Computed values

ordered Sn0.4Ge0.6Se0.2Te0.8 (R3m); DFT (PBEsol); bulk modulus: 43 GPa
Pt6Ga8Si (R-3), neutral V_Ga defect (11-fold site), supercell of 30 atoms; r2SCAN meta-GGA; mean outward shift of the defect site's first shell of neighbours: -0.078 Å; largest shift of a host atom: 0.275 Å
Li2BeSiTe4 (I-4), Al_Be defect, substituted fraction x = 1/4; DFT (PBEsol); substitution energy: 0.69 eV
ZrIn2Al (I4/mmm); HSE06 hybrid DFT (remark: doubtful: it includes the strain energy of another functional's geometry); formation energy: -0.36 eV/atom